formula; symmetry; case; method; remark; result
cyclo[CCCH2CH2CCHCH2CH]* → cyclo[CCCH2CH2CCCH2CH]* + H* on Ir(100); -; -; harmonic transition-state theory on r²SCAN+rVV10//rev-vdW-DF2; the same calculation in rev-vdW-DF2 missed its lab check on barriers; "log10 k_f(200 °C) in s⁻¹ 12.7; log10 k_f(300 °C) in s⁻¹ 12.7; log10 k_f(400 °C) in s⁻¹ 12.8; log10 of the reverse reaction rate per site in s⁻¹ at unit coverages and 300 °C 5.8"
O2 adsorbed on bare Ge(111), with adatoms and rest atoms (2×2); -; coverage 0.60 per nm², reacted: 2 of its O on 1 Ge, inserted into a surface bond, and in the surface 1 Ge-Ge bond opened; HSE06-D3//r²SCAN+rVV10; "the same calculation in r2SCAN+rVV10 missed its lab check; other products may be lower"; reaction energy for chemisorption from the gas, with reaction at the surface (negative = exothermic) -1.88 eV
GaN(10-10), with one F on each top Ga and one H on each top N; -; "etch step *Ga + *NH2 + HF(g) → *Ga-F + NH3(g) (HF turning NH2 into NH3; once the site has reacted with 1 HF), 0.99 nm² cell"; r²SCAN+rVV10; -; "calculated initial thin-slab band gap including surface states 2.90 eV; calculated thin-slab E_gap incl. surface states after reaction and desorption of any volatile product 2.86 eV"
tantalum nitride (TaN); P-62m; interstitial Ag (Ag_i) diffusion; RPBE on r²SCAN geometries; not checked against measurements; "activation energy for migration within the (001) plane 2.67 eV; barrier to long-range 3D migration 2.75 eV; ΔE (true interstitial − most stable form, on a host atom's site) 0.57 eV; diffusion barrier between interstitial sites, excluding paths that rest on a host atom's site 2.10 eV"
titanium disilicide (TiSi2); Cmcm; Li on the Si site (LiSi), lowest of the nonequivalent sites, elemental-reference or zero-vacancy-energy bounds for the rich limits, equilibrium with other compounds disregarded; RPBE on r²SCAN geometries; not checked against measurements; "dissolution energy of Li from bulk Li (Ti-rich) -0.61 eV; dissolution energy of Li from bulk Li (Si-rich) 0.08 eV"
pristine β-Si3N4(0001); -; "surface N atom (bonded to 2 Si, and to Mg of the adsorbate; 0.3 Å below the adsorbate-free surface's top heavy atom; one of 2 alike) beside reacted MgCp2 (split into C5H5Mg (on N and Si) and C5H5 (on Si)), adsorption density 0.67 nm⁻²"; r²SCAN on r²SCAN+rVV10 geometries; "the surface is metastable, as it has a lower form; other products may be lower"; "ground-state Bader charge of N -2.25 e; q_Bader(N) with the core hole (hole charge included) -1.68 e; initial-state N 1s CLS range over like atoms (max − min) 0.25 eV"
isolated O adatom on clean wurtzite ZnO(10-10); -; -; transition-state theory on PBEsol with r²SCAN+rVV10's prefactor; "the same calculation in r2SCAN+rVV10 missed its lab check on barriers; the search for paths was incomplete; a saddle lies slightly off the traced path; assumes that the spin changes freely along the path; the prefactor is assumed, and may be tenfold off"; "hopping rate per path in the easiest direction at 25 °C 0.42 s⁻¹; hopping rate per path in the easiest direction at 100 °C 270 s⁻¹; hopping rate per path in the easiest direction at 250 °C 450000 s⁻¹; hopping rate per path in the easiest direction at 400 °C 2.8e+07 s⁻¹"
adsorbed CH2CH2I on Mo(110) with preadsorbed O at 10.7 atoms/nm²; -; in-plane cell area 1.12 nm²; optB88-vdW//rev-vdW-DF2; "the same calculation in rev-vdW-DF2 missed its lab check on clean surfaces; the layer rearranges into a higher form than its reference, and a lower one may exist; an adsorbed state may be short-lived; the layer has a lower arrangement that the search missed"; change in adsorption energy relative to the clean surface (positive = weaker binding) -0.04 eV
Si on Hf's site near the interface of HfO2/SiO2 on Si(001); -; 4.5 Å into amorphous HfO2 from interface 3 (the second SiO2/HfO2 interface), site bonded to 7 O; hybrid DFT (HSE06); "one site in one model; shallow levels aren't counted; includes a wider rearrangement of the stack"; charge state of lowest formation energy over the whole Si band gap 0.00 e
Si monovacancy near the interface between SiO2 and Si(111); -; 1.9 Å on the Si side of interface 1, site bonded to 4 Si atoms; hybrid DFT (HSE06); "one site in one model; this method missed its lab check"; isotropic part of the 29Si hyperfine tensor at the atom with the largest spin, charge state -1 -346.3 MHz
non-crystalline In–Ga–Zn oxide with [In]:[Ga]:[Zn] = 10:1:1; -; In atom (bonded to 6 O at 2.12 to 2.19 Å), pristine structure from quench run 6; DFT (r2SCAN); "such values missed their lab check, which had only other elements; a learned potential made the glass"; "¹¹⁵In quadrupolar coupling constant C_Q 87 MHz; quadrupole asymmetry parameter η 0.48"
m-hafnium oxide; -; Ag on the Hf site (AgHf), charge 0, spin 1/2, about C1 symmetry, nucleus: Ag with 4 O at 1.94 to 2.01 Å, part of the defect, 3.0 Å from the atom with the most spin; PBEsol on HSE06 geometries; transition-metal guests' couplings missed their lab check; "isotropic component of the silver-107 hyperfine tensor -1.44 MHz; anisotropic ¹⁰⁷Ag hyperfine constant b (A_∥ = a + 2b) -0.60 MHz"
rutile germanium dioxide; P42/mnm; Al–Al complex (AlGe–AlGe), spin-1/2 center with charge -1, near-Cs symmetry; hybrid DFT (HSE06); -; "total spin-up minus spin-down population of the Al atoms -0.01 electrons; total spin-up minus spin-down population of the Ge atoms -0.01 electrons; total spin-up minus spin-down population of the O atoms 1.03 electrons"
amorphous Si44O66 (SiOₓ, x = 1.5); -; reaction Si-O + NH3 → Si-NH2 + H-O of one molecule with one Si-O bond, at one 1.63 Å bond picked for a low transition state, with the attacked Si bonded to 3 O and 1 Si, and the leaving O to 2 Si at an angle of 157° to the bond, before the molecule comes; r²SCAN+rVV10; the glass is a bond-switching model; "net Bader charge of the silicon atom under attack 2.76 e; atoms-in-molecules (AIM) net charge of the leaving oxygen -1.64 e"
TiB2; P6/mmm; Ca migration by the vacancy mechanism, on Ti's site, paired with a vacancy of Ti; DFT (r2SCAN); "not checked against measurements; may not be converged with the cell's size"; solute–vacancy binding enthalpy at 0 K (positive when the pair is bound) -0.30 eV
(2×1)-reconstructed silicon (100) surface with one chlorine atom bonded to each dimer atom; -; one impact of a neutral 5 eV Cl atom, normal-incidence trajectory, lateral offset 1.91 Å from Si (1.2 Å below top) and 0.14 Å from Si (2.5 Å below top), T = 0 K, depths from the top host atom (positive into the slab); r²SCAN molecular dynamics; one trajectory, not a mean; "depth of the impinging particle after 75.3 fs of simulation time -0.79 Å; depth of the impinging particle after 87.1 fs of simulation time -0.16 Å; depth of the impinging particle after 101.7 fs of simulation time 0.44 Å; depth of the impinging particle after 104.7 fs of simulation time 0.52 Å; depth of the impinging particle after 182.7 fs of simulation time 1.23 Å; depth of the impinging particle after 224.7 fs of simulation time 1.48 Å"
a Zn vacancy with added H near the interface of amorphous Al2O3 on ZnO(11-20); -; 2.3 Å into the ZnO from interface 1; hybrid DFT (HSE06); "one site in one model; not checked against measurements"; passivation reaction energy relative to H2 molecules, with the Fermi level at ZnO midgap (negative if exothermic) -2.92 eV
In on Si's site with added H near the interface of Si3N4 on Si(001); -; 3.9 Å into the Si from interface 1; hybrid DFT (HSE06); "one site in one model; not checked against measurements"; "energy released on trapping interstitial hydrogen from 8.5 Å inside the silicon (positive if bound, Fermi energy at the silicon valence band top) 1.23 eV; binding energy E_b vs. H_i located 8.5 Å into the Si (E_F at mid-gap of Si, positive = bound) 1.82 eV; E_b (relative to H_i at 8.5 Å depth in Si, E_F = E_C of Si, positive if bound) 1.28 eV"
Ni substituting for Al at the Σ5 (310)[001] symmetric tilt grain boundary in RhAl with the CsCl structure; -; Al-site substitution at the loosest site, GB area per solute 0.84 nm²; DFT (r2SCAN); not checked against measurements; ΔE_seg from a substitutional site in bulk RhAl (negative = attractive) 0.22 eV
β-Ga2O3; C2/m; Si on Ga's site next to Zn on Ga's site, charge 0, at a 4-fold site of Ga, C1 symmetry, atom: the defect's Si, with 4 O as neighbours; DFT (r2SCAN); -; "maximum eigenvalue of the atom's 3×3 on-site Hessian block (all other atoms frozen) 46.4 eV/Å²; on-site IFC (intermediate axis, other atoms fixed) 40.4 eV/Å²; lowest eigenvalue of the single-atom Hessian (all other atoms frozen) 37.0 eV/Å²"
C on Si's site near the interface of nitrided SiO2 on the polar faces of 4H-SiC; -; depth 0.7 Å into 4H-SiC measured from interface 1, the (0001) Si face of 4H-SiC facing nitrided SiO2; hybrid DFT (HSE06); "one site in one model; shallow levels aren't counted"; "q(E_F = E_VBM), 4H-SiC 1 e; stable charge state at the CBM of 4H-SiC -2 e"
Rh(111)/Pca2_1-Hf0.5Zr0.5O2(111)/Rh(111) junction in short circuit; -; 6 cation planes thick, ordered alloy, fcc Rh strained to fit the film, abrupt single-domain model, polarization counted from cubic fluorite, with 1/2 O removed for each outermost cation at its top interface, polarized away from the top interface; RPBE on r²SCAN+rVV10 geometries; not checked against measurements; change in the top electron barrier on going from the stoichiometric to the off-stoichiometric interface -0.26 eV
rutile titanium dioxide; P42/mnm; Re on the Ti site (ReTi), M_tot = 1 μ_B at q = +2, M_tot = 2 μ_B at q = +1, metastable state at q = +1; HISS; "depends on the cell's size; such barriers missed their lab check, and real ones can be far lower"; "classical electron capture barrier at charge +2 from the configuration coordinate diagram 0.18 eV; Marcus barrier for electron capture in charge state +2 0.12 eV"
a Si dangling bond (backed by three C) near the interface of Al2O3 on 4H-SiC(0001); -; 0.8 Å into the 4H-SiC from interface 1, the Si face, (0001), of 4H-SiC against Al2O3, total charge 0, reaction: Si• + HCl → Si-Cl + H; DFT (r2SCAN); "one path at one site in one model; the start was held apart, and is no minimum; a doubtful saddle; no saddle lies above both ends; not checked against measurements"; forward energy barrier 0.00 eV